{"formula": "TiCl2", "sg": "#160", "case": "freestanding sheet, 4-layer-thick film", "xc": "TASK", "ionization potential (IP) [eV]": 4.20}
{"formula": "Hf4ZrSe5Te5", "sg": "P3m1", "case": "neutral Se vacancy (site 3 of 5), 45-atom cell", "xc": "rev-vdW-DF2", "density of states N(E) averaged over approximately E_F ± 0.4 eV [states/eV per atom]": 0.346}
{"formula": "Hg3ZnTe4", "sg": "I-42m", "xc": "SevenNet-0 (machine-learned potential)", "C44 [GPa]": 14.61, "Hill-averaged Poisson ratio": 0.374, "polycrystalline P-wave velocity [km/s]": 2.670, "v_t (polycrystal) [km/s]": 1.198, "elastic-constant Debye temperature T_D [K]": 123.1}
{"formula": "V8Ru", "sg": "#139", "case": "Cr-on-vanadium substitution (next to 2 Ru and 6 V), 1/24 substitution", "xc": "DFT (PBEsol)", "substitutional energy [eV]": 0.11}
{"formula": "MnAuAg", "sg": "I4mm", "case": "(100) surface, 5.0 Å film", "xc": "PBEsol+DMFT", "long-time d-shell moment in the paramagnet (maximum over sites) [Bohr magnetons]": 3.981, "instantaneous d-shell moment (maximum over sites) [Bohr magnetons]": 4.030}
{"formula": "NaGaAs(001) surface", "sg": "#12", "case": "21.3 Å slab", "xc": "LAK", "E_vac − E_CBM [eV]": 2.23}
{"formula": "ordered AgZnIn0.5Ga0.5", "sg": "#6", "xc": "PET-MAD-S 1.6 (machine-learned potential)", "bulk modulus B_0 [GPa]": 67}
{"formula": "Zr8NO2", "case": "thin film exposing the (10-10) face, thickness: approx. 12 Å, indexing: ordered cell", "xc": "HSEsol", "density of states N(E) averaged over approximately E_F ± 0.2 eV [states/eV per atom]": 0.618}
{"formula": "Pt3Te8", "sg": "#148", "case": "neutral vacancy on the Te sublattice (2-fold site), 33-atom supercell, Te-rich conditions", "xc": "r2SCAN+D3(BJ)", "remark": "doubtful: it includes the strain energy of another functional's geometry", "defect formation energy [eV]": 1.27}
{"formula": "Y2Cu4Al3Ga", "sg": "Amm2", "xc": "DFT (r2SCAN)", "remark": "doubtful: the cell and its end members may not have kept one structure", "energy relative to the composition-weighted average of YCu2Ga2 and YCu2Al2 in their I4/mmm forms [meV/atom]": -7.847}
{"formula": "CaMg2Ir(001) surface", "sg": "#63", "case": "12.0 Å slab", "xc": "v2-sregTM", "density of states N(E) averaged over approximately E_F ± 0.2 eV [states/eV per atom]": 0.370}
{"formula": "Sn5BiSe6(010) surface", "sg": "#12", "case": "18.6 Å slab", "xc": "HLE17", "density of states N(E) averaged over approximately E_F ± 0.2 eV [states/eV per atom]": 0.312}